Computed values

Within GGA-PBEsol, Ge3Si3N8 (space group P-6, no. 174) (ε_biax = +3% in the (0001) plane) is found to have an a of 8.068 angstrom, a length of lattice vector c of 2.961 angstrom, a D_calc of 4.120 g/cm3, a mean nearest-neighbor separation of 1.792 angstrom, a shortest Si–neighbor distance in the first coordination shell of 1.768 angstrom and a longest Si–neighbour distance in the first coordination sphere of 1.779 angstrom.
Within GGA-PBE, niobium metal (under an applied pressure of 8 GPa) is found to have an a of 3.259 angstrom, a D_calc of 8.913 g/cm3, a mean nearest-neighbor separation of 2.822 angstrom, a shortest Nb–neighbor distance in the first coordination shell of 2.822 angstrom, a longest Nb–neighbour distance in the first coordination sphere of 2.822 angstrom and a volume change of -4.165 %. As measured, Nb (Im-3m) at ambient pressure has a density of 8660 kg/m³ (293 K). As measured, Nb (bcc, Im-3m) at ambient pressure has a = 3.307 Å (298 K).